At the r²SCAN level, the (110) facet of Ti₅Te [Cmmm, orthorhombic] (top layer a half layer of Te, then Ti) shows a vertical relaxation of surface tellurium (negative towards the centre of the slab) of -0.04 Å.
At the r²SCAN level, the (001) facet of Pt₃Ta [Pmmn, orthorhombic] (top layer 2 Pt, then TaPt) shows a vertical relaxation of surface platinum (negative towards the centre of the slab) of -0.10 Å.
At the r2SCAN with HSE06 band edges level, F on O's site in Ca3Al3NbSi2O14 [P321] (site 2d at 1/3 2/3 0.78, in the growth that favours it most) (remark: further charges may be stable) shows a formation energy in the +1 charge state with the Fermi level at the valence band maximum of -3.06 eV, a formation energy in the 0 charge state with the Fermi level at the valence band maximum of 1.29 eV and a formation energy in the -1 charge state with the Fermi level at the valence band maximum of 7.76 eV.
At the r²SCAN level, the (101) facet of AuPt₃Ca₄ [P4/mmm, tetragonal] (top layer a half layer of PtAu, then 2 Ca) shows a vacuum work function of 3.05 eV.
At the r2SCAN with HSE06 band edges level, a tin vacancy in antiperovskite SnCa₃O (in the growth limit that most favours this defect) (remark: further charges may be stable) shows a formation energy with the Fermi level at midgap of 1.49 eV.
At the r2SCAN+U+rVV10 level, LiMnCl4 [P-1] shows a calculated 1L band gap of 1.45 eV and a calculated smallest direct gap of the isolated layer of 1.52 eV.
According to r2SCAN with HSE06 band edges, a zirconium dopant on a thulium site in WAcTmO₆ [P312, trigonal] (remark: further charges may be stable) has a photoluminescence linewidth at room temperature for recombination of a valence-band hole with the defect in charge state 0 of 0.70 eV.
According to r2SCAN with HSE06 band edges, a vanadium dopant on a gallium site in Ga₂Si₂O₇ [P2₁/c, monoclinic] has a number of unpaired spins in charge state +2 of 0.00, a number of unpaired spins in charge state +1 of 1, a number of unpaired spins in charge state 0 of 2 and a number of unpaired spins in charge state -1 of 3.